Calculated properties

YNi4B [P6/mmm], r2SCAN structure by LAK => v<sub>F</sub> (Fermi-surface average) 4.30 ×10⁵ m/s
CoBe<sub>12</sub> [I4/mmm, No. 139], r2SCAN lattice parameters and atomic positions by LAK => v<sub>F</sub> (Fermi-surface average) 6.02 ×10⁵ m/s
MoPt2 [Immm], r2SCAN structure, axes a < b < c by LAK (remark: the lattice has imaginary phonons at 295 K in one or more functionals) => v<sub>F</sub> (Fermi-surface average) 6.44 ×10⁵ m/s
YAg [Pm-3m], r2SCAN structure by LAK => v<sub>F</sub> (Fermi-surface average) 6.59 ×10⁵ m/s
CaAuBi [P6<sub>3</sub>mc, No. 186], r2SCAN lattice parameters and atomic positions by r2SCAN+SOC (remark: without dispersion, so weakly bound layers or chains may lie too far apart; its Fermi surface is small, so slight doping could change this greatly) => v<sub>F</sub> (Fermi-surface average) 5.47 ×10⁵ m/s
Nb [Im-3m], r2SCAN structure by r2SCAN+SOC => v<sub>F</sub> (Fermi-surface average) 6.92 ×10⁵ m/s
mercury [P6/mmm, No. 191], r2SCAN lattice parameters and atomic positions by GGA-PBEsol (remark: the lattice has imaginary phonons at 295 K in one or more functionals) => v<sub>F</sub> (Fermi-surface average) 11.9 ×10⁵ m/s
YGaI [P-3m1, No. 164], r2SCAN lattice parameters and atomic positions by GGA-PBEsol (remark: without dispersion, so weakly bound layers or chains may lie too far apart) => v<sub>F</sub> (Fermi-surface average) 2.97 ×10⁵ m/s
SrRh<sub>6</sub>As<sub>4</sub> [P-6m2, No. 187], r2SCAN lattice parameters and atomic positions by LAK => v<sub>F</sub> (Fermi-surface average) 3.68 ×10⁵ m/s
LiAg [I4<sub>1</sub>/amd, No. 141], r2SCAN lattice parameters and atomic positions by r²SCAN (remark: the lattice has imaginary phonons at 295 K in one or more functionals) => v<sub>F</sub> (Fermi-surface average) 10.2 ×10⁵ m/s
tetragonal Pt<sub>3</sub>Al [P4/mbm, No. 127], r2SCAN lattice parameters and atomic positions by HSE => v<sub>F</sub> (Fermi-surface average) 5.15 ×10⁵ m/s
CaRh<sub>2</sub>P<sub>2</sub> [I4/mmm, No. 139], r2SCAN lattice parameters and atomic positions by GGA-PBEsol => v<sub>F</sub> (Fermi-surface average) 3.64 ×10⁵ m/s
ScCu4In [F-43m], r2SCAN structure by r²SCAN => v<sub>F</sub> (Fermi-surface average) 4.49 ×10⁵ m/s
LiMgPdSn [F-43m, No. 216], r2SCAN lattice parameters and atomic positions by r²SCAN => v<sub>F</sub> (Fermi-surface average) 10.5 ×10⁵ m/s
W2OsB2 [Pnnm], r2SCAN structure, axes c < a < b by r2SCAN+SOC => v<sub>F</sub> (Fermi-surface average) 3.47 ×10⁵ m/s
TiPdGe [P-62m, No. 189], r2SCAN lattice parameters and atomic positions by r2SCAN+SOC => v<sub>F</sub> (Fermi-surface average) 2.35 ×10⁵ m/s
CaCu<sub>2</sub>Si<sub>2</sub> [I4/mmm, No. 139], r2SCAN lattice parameters and atomic positions by HSE => v<sub>F</sub> (Fermi-surface average) 10.1 ×10⁵ m/s
zirconium tritelluride [P2<sub>1</sub>/m, No. 11], r²SCAN meta-GGA geometry, axes labelled c, a, b from longest to shortest by r²SCAN (remark: without dispersion, so weakly bound layers or chains may lie too far apart) => v<sub>F</sub> (Fermi-surface average) 5.23 ×10⁵ m/s
L12 VRh<sub>3</sub>, r2SCAN lattice parameters and atomic positions by r2SCAN+SOC => v<sub>F</sub> (Fermi-surface average) 5.99 ×10⁵ m/s
B2 IrGa, r2SCAN lattice parameters and atomic positions by LAK => v<sub>F</sub> (Fermi-surface average) 9.14 ×10⁵ m/s
D022 VNi<sub>3</sub> [I4/mmm, No. 139], r2SCAN lattice parameters and atomic positions by HSE => v<sub>F</sub> (Fermi-surface average) 5.25 ×10⁵ m/s
A15 Mo<sub>3</sub>Ga [Pm-3n, No. 223], r2SCAN lattice parameters and atomic positions by GGA-PBEsol => v<sub>F</sub> (Fermi-surface average) 4.85 ×10⁵ m/s
cesium-I, r2SCAN lattice parameters and atomic positions by GGA-PBEsol => v<sub>F</sub> (Fermi-surface average) 5.79 ×10⁵ m/s
NaCl-type lutetium bismuthide, r2SCAN lattice parameters and atomic positions by LAK (remark: without dispersion, so weakly bound layers or chains may lie too far apart) => v<sub>F</sub> (Fermi-surface average) 7.53 ×10⁵ m/s